Task: estimate the PBE result for YSn₂Pb [P4/mmm, #123].
Answer: V/N 27.4 Å3/atom

Q: What does LDA give for Ni₂AlAs [Pmn2₁, #31] (remark: doubtful)?
A: The DOS(EF) is 0.302 states/eV per atom.